Simulation summary

* CaPd6Ge4 (space group P-6m2): r²SCAN mean Ca Bader volume 13.2 Å3, mean Pd Bader volume 17.6 Å3, mean Ge Bader volume 15.3 Å3
* La1 Pt4 Sn1 (space group F-43m): r²SCAN mean La Bader volume 18.7 Å3, mean Pt Bader volume 19.0 Å3, mean Sn Bader volume 19.8 Å3
* Mg2TaNi3Bi3 (space group Cc): r²SCAN mean Mg Bader volume 6.3 Å3, mean Ta Bader volume 16.9 Å3, mean Ni Bader volume 17.9 Å3, mean Bi Bader volume 30.5 Å3
* P1 Sn2 Te1 (space group R-3m): r2SCAN+rVV10 mean Sn Bader volume 22.4 Å3, mean P Bader volume 24.8 Å3, mean Te Bader volume 33.8 Å3
* K1 Nb1 O8 P2 (space group P21/c): r²SCAN mean K Bader volume 20.8 Å3, mean Nb Bader volume 9.3 Å3, mean P Bader volume 2.9 Å3, mean O Bader volume 17.0 Å3
* LaY2Cu4Ga2 (space group C2/m): r²SCAN mean La Bader volume 23.9 Å3, mean Y Bader volume 17.0 Å3, mean Cu Bader volume 18.4 Å3, mean Ga Bader volume 21.8 Å3
* BaIrZnAl2 (space group P4/mmm): r²SCAN mean Ba Bader volume 27.9 Å3, mean Ir Bader volume 40.6 Å3, mean Zn Bader volume 19.0 Å3, mean Al Bader volume 13.2 Å3
* Br2 Cs4 O1 (space group I4/mmm): r2SCAN+rVV10 mean Cs Bader volume 38.7 Å3, mean O Bader volume 18.0 Å3, mean Br Bader volume 49.1 Å3
* C6H4BClF3NO2 (space group C2/c): r2SCAN+rVV10 mean F Bader volume 14.4 Å3
* CaSn3 (space group Pm-3m): r²SCAN mean Ca Bader volume 14.4 Å3, mean Sn Bader volume 30.7 Å3
* Cu2 Pt1 Zn6 (space group P-3m1): r²SCAN mean Pt Bader volume 19.5 Å3, mean Cu Bader volume 12.6 Å3, mean Zn Bader volume 12.6 Å3
* Ag2 Au3 Ge1 (space group Cmmm): r²SCAN mean Ag Bader volume 16.1 Å3, mean Au Bader volume 19.7 Å3, mean Ge Bader volume 14.6 Å3
* C20H18N4NiO6 (space group P-1): r2SCAN+rVV10 mean N Bader volume 11.8 Å3, mean H Bader volume 4.7 Å3, mean Ni Bader volume 8.9 Å3, mean C Bader volume 9.7 Å3, mean O Bader volume 16.2 Å3
* KPaVO5 (space group C2/c): r²SCAN mean K Bader volume 19.5 Å3, mean Pa Bader volume 16.1 Å3, mean V Bader volume 8.7 Å3, mean O Bader volume 17.5 Å3
* As2 P1 Ru3 Sc3 (space group P-62m): r²SCAN mean Sc Bader volume 10.2 Å3, mean Ru Bader volume 18.1 Å3, mean As Bader volume 21.1 Å3, mean P Bader volume 14.0 Å3
* Pt6 Rh2 Ru1 (space group C2/m): r²SCAN mean Ru Bader volume 13.1 Å3, mean Rh Bader volume 13.6 Å3, mean Pt Bader volume 15.5 Å3
* La1 Mg3 Ni8 (space group R3m): r²SCAN mean La Bader volume 19.6 Å3, mean Mg Bader volume 5.8 Å3, mean Ni Bader volume 16.1 Å3
* Ac2 K2 O7 Rh1 (space group R-3c): r²SCAN mean K Bader volume 18.2 Å3, mean Rh Bader volume 9.3 Å3, mean Ac Bader volume 20.8 Å3, mean O Bader volume 14.2 Å3
* As1 Ge2 V5 (space group I4/mcm): r²SCAN mean V Bader volume 11.3 Å3, mean Ge Bader volume 17.0 Å3, mean As Bader volume 19.6 Å3
* As2 Ba2 Fe1 (space group Ibam): r2SCAN+rVV10 mean Ba Bader volume 29.5 Å3, mean Fe Bader volume 14.0 Å3, mean As Bader volume 37.6 Å3
* Ag8 Te1 (space group I4/mmm): r²SCAN mean Ag Bader volume 17.8 Å3, mean Te Bader volume 24.8 Å3
* Y2MgZn (space group P4/mmm): r²SCAN mean Y Bader volume 20.5 Å3, mean Mg Bader volume 29.4 Å3, mean Zn Bader volume 30.3 Å3
* Ga1 Si64 (space group P-43m): r²SCAN mean Ga Bader volume 14.3 Å3, mean Si Bader volume 20.1 Å3
* Ga1 Ti2 Zn3 (space group Pmm2): r²SCAN mean Ti Bader volume 11.8 Å3, mean Zn Bader volume 16.2 Å3, mean Ga Bader volume 17.8 Å3